First-principles data

| Formula | Symmetry | Theory | Optimally tuned α<sub>SR</sub> [%] | Spread of the Wannier function used for tuning [Å²] |
|---|---|---|---|---|
| NaTlF4 | I41/amd | an optimally tuned hybrid (PBE-based) | 35.4 | 2.04 |